First-principles data

Within PBEsol ΔSCF on HSE06 geometries, a Ge atom (bonded to 1 O at 1.82 Å and 2 Ge at 2.44 to 2.47 Å; 2.0 Å from the defect's centre; 0.8 Å into the Ge from the interface) at interstitial H (charge -1; 1.0 Å into the amorphous GeO2 from the interface) in a stack of Ge(001)–GeO2 interface (remark: atoms' shifts narrowly missed their lab check; one small model of the interface; includes a wider rearrangement of the stack; atoms move off their sites; the H stays a proton, with its electrons on the stack's own atoms) is found to have a Ge 2p core-level shift relative to the mean binding energy inside defect-free Ge of -0.72 eV, an initial-state contribution to the Ge 2p core-level shift relative to the mean line position inside the defect-free Ge of -1.03 eV and a Ge 2p final-state shift, referenced to the mean peak position in the interior of the pristine Ge of 0.31 eV.
The germanium–titanium complex (Ge_Zr–Ti_Zr) in monoclinic ZrO2 [P2_1/c, no. 14] (charge -2, atom: Ge with 3 O at 1.92 to 2.02 Å, part of the defect) was studied in HSE06 ΔSCF on r2SCAN geometries (remark: such values missed their lab check), where its Ge 2p core-level shift with respect to Ge_Zr in the 0 charge state equals -2.14 eV.
Ge on Ga's site next to Zn on Ga's site in beta-Ga2O3 [C2/m] (charge 0, on the Ga site with 4 O at 1.84 to 1.87 Å, atom: Ge with 4 O at 1.74 to 1.79 Å, part of the defect) was studied in r2SCAN ΔSCF (remark: such values missed their lab check), where its Ge 2p core-level shift with respect to Ge_Ga in the +1 charge state equals -0.52 eV, its Ge 2p BE shift due to initial-state effects, relative to the Ge-on-Ga defect at q = +1 equals -0.52 eV and its final-state contribution to the Ge 2p core-level shift relative to Ge on the Ga site in charge state +1 equals 0.00 eV.